the reaction CH2CHCC* → CHCHCC* + H* on Si/Ti-terminated Ti5Si3(0001) / harmonic transition-state theory on RPBE//rev-vdW-DF2 (remark: the program warned about an electronic state) / log₁₀ of the forward rate constant kf (s⁻¹) at 200 °C 1.7 / log₁₀ of the forward rate constant kf (s⁻¹) at 300 °C 3.6 / log₁₀ of the forward rate constant kf (s⁻¹) at 400 °C 5.0 / log10 of the backward rate constant in site⁻¹ s⁻¹ at 300 °C and unit coverages -2.2
wurtzite ZnS with 25% Mg on the cation sublattice, cell and ions relaxed to zero stress, single Zn36Mg12S48 SQS cell / LDA (remark: not checked against measurements) / square of the thickness-mode electromechanical coupling factor kt 1.1 %
the aqueous cleavage of the Si-N bond of Si(NHSiH3)(NH2)2-NH2 (a cluster model of silicon nitride) by water (helped by H3PO4), 3 further explicit waters, etchant at 1 mol/L, associative path / ωB97M-V/SMD//B3LYP-D4 (remark: this method missed its lab check) / ΔG‡ of TS2 (2 H transfers) measured from the separated reactants at 25 °C -10.4 kJ mol⁻¹ / ΔG(INT3, adduct) vs. separated reactants at 25 °C -59.5 kJ mol⁻¹
gaseous SnCl2I, name: dichloroiodotin / binary-encounter-Bethe (BEB) theory on G0W0 levels//ωB97X-D3(BJ) (remark: not checked against measurements) / electron-impact TICS at 70 eV 16.1 Å² / electron-impact TICS at 100 eV 14.9 Å² / electron-impact TICS at 200 eV 11.0 Å² / electron-impact TICS at 500 eV 6.07 Å² / electron-impact TICS at 1000 eV 3.59 Å²